Computed values

Task: estimate the r2SCAN+rVV10 on rescaled r2SCAN geometries result for O at an interstitial site in vanadium carbide (space group No. 225) (O kicks out one C and occupies its site, O2 partial pressure of 1 bar, neglecting compound formation) (remark: not checked against measurements; run without spin, though r2SCAN would give the crystal moments).
Answer: base-10 logarithm of the solid solubility of oxygen at 100 °C in atoms per matrix atom -6.4, base-10 logarithm of the solid solubility of oxygen at 400 °C in atoms per matrix atom -5.2 and base-10 logarithm of the solid solubility of oxygen at 800 °C in atoms per matrix atom -4.6

Q: What does DFT-r2SCAN give for O at an interstitial site in Ta5N6 (space group No. 193) (in equilibrium with O2 at 1 bar, compound phases excluded) (remark: not checked against measurements; the real crystal is probably full of vacancies, unlike this ideal one)?
A: The base-10 logarithm of the solid solubility of oxygen at 100 °C in atoms per matrix atom is -14.8, the base-10 logarithm of the solid solubility of oxygen at 400 °C in atoms per matrix atom is -10.5 and the base-10 logarithm of the solid solubility of oxygen at 800 °C in atoms per matrix atom is -8.4.

Q: What does r2SCAN+rVV10 on rescaled r2SCAN geometries give for interstitial O in V2N (space group P-31m) (under 1 bar each of H2O and H2, if no compound forms) (remark: not checked against measurements; beyond the dilute limit, so only a formal value)?
A: The base-10 logarithm of the solid solubility of oxygen at 100 °C in atoms per matrix atom is 0.1, the base-10 logarithm of the solid solubility of oxygen at 400 °C in atoms per matrix atom is -1.0 and the base-10 logarithm of the solid solubility of oxygen at 800 °C in atoms per matrix atom is -1.4.

Task: estimate the DFT-r2SCAN result for O at an interstitial site in zirconium disilicide (space group No. 63) (in equilibrium with O2 at 1 bar, compound phases excluded) (remark: not checked against measurements; beyond the dilute limit, so only a formal value).
Answer: base-10 logarithm of the solid solubility of oxygen at 100 °C in atoms per matrix atom 14.6, base-10 logarithm of the solid solubility of oxygen at 400 °C in atoms per matrix atom 5.9 and base-10 logarithm of the solid solubility of oxygen at 800 °C in atoms per matrix atom 2.0

Q: What does r2SCAN+rVV10 on rescaled r2SCAN geometries give for O at an interstitial site in zirconium carbide (space group No. 225) (O_C plus the kicked-out C atom, p_H2O = p_H2 = 1 bar, competing compounds not considered) (remark: not checked against measurements)?
A: The base-10 logarithm of the solid solubility of oxygen at 100 °C in atoms per matrix atom is -13.2, the base-10 logarithm of the solid solubility of oxygen at 400 °C in atoms per matrix atom is -7.6 and the base-10 logarithm of the solid solubility of oxygen at 800 °C in atoms per matrix atom is -4.9.